Simulation summary

Calculations on PrNiSi2 in No. 63 with DFT (r2SCAN) yield a resistivity times mean free path along worst axis of 22.4 ×10⁻¹⁶ Ω m².
Calculations on CaNi4Al8 in I4/mmm with DFT (r2SCAN) yield a colour CIELAB (L*) of 74, a colour CIELAB (a*) of 1, a colour CIELAB (b*) of -8 and a colour CIELAB (C*) of 8.
With DFT (r2SCAN), we obtain for BaNiCuZn in R3m a plasma frequency of 3.82 eV, a rms Fermi velocity of 4.76 ×10⁵ m/s, a resistivity times mean free path of 17.8 ×10⁻¹⁶ Ω m², a lowest plasma frequency of 2.19 eV, a highest plasma frequency of 4.42 eV and a resistivity times mean free path along best axis of 14.1 ×10⁻¹⁶ Ω m².
With r2SCAN shifted to the HSE06 gap, we obtain for RbTlO2 in No. 166 a refractive index at 589 nm (across c) of 2.31 and a refractive index at 589 nm (along c) of 2.17.
Calculations on Fe3Si in No. 139 with DFT (r2SCAN) yield a calculated band gap of 0.0 eV. In the lab, Fe3Si (Fm-3m) shows a band gap of 0 eV (metallic, no gap).
With hybrid DFT (HSE06), we obtain for Na2Tl3OsO6 in No. 12 a sizes of the largest moments within atomic spheres (Os) of 0.44 μB.
Calculations on W2MoTe2Se2S2 in P3m1 with r2SCAN+rVV10 yield a volume of 22 Å³ per atom.
Calculations on C13H20N2O in P-1 with r2SCAN+rVV10 shifted to the HSE06 gap yield an onset of direct absorption at 1 per μm of 5.33 eV, a calculated onset above band gap of 0.04 eV, an onset of direct absorption at 10 per μm of 5.93 eV, a direct absorption at 589 nm of 0.00 per μm and an efficiency of an ideal solar cell 0.5 μm thick by direct absorption of 0.0 %.